crystal & symmetry & system & theory & remark & electron affinity χ [eV] \\
\hline
ordered MoS$_{1.2}$Se$_{0.8}$ & Cm, no. 8 & 2D sheet, 1-layer & rVV10 & - & 4.27 \\
(100)-oriented Cs$_{2}$CuMnCl$_{6}$ surface & I4/mmm, no. 139 & 14.4 Å thick layer & PBEsol & - & 5.33 \\
MgPb2SSe2 & Imm2 & (100) surface, 8.1 Å film & vdW-DF3-opt2 & - & 3.55 \\
(11$\bar{2}$0)-oriented ordered Si$_{0.5}$Sn$_{0.5}$ surface & P6$_{3}$mc, no. 186 & H-terminated 4.2 Å slab & PBEsol & - & 2.78 \\
Ba2AuP & Fm-3m & (110) surface, 13.8 Å film & r²SCAN+D3(BJ)-ATM+SOC & - & 2.30 \\
(001)-oriented ScAsSe surface & Pnma, no. 62 & 4.5 Å thick layer & HSE06 & - & 4.95 \\
In$_{4}$S$_{2}$Se$_{3}$Te & - & neutral Se vacancy (V$_{Se}$) (site 2 of 3) in a sheet, 20-site supercell & HSE06 & doubtful & 5.29 \\
Mo2S2SeTe & Pm & sheet, 1 layer & r²SCAN+D3(BJ) & doubtful & 3.79 \\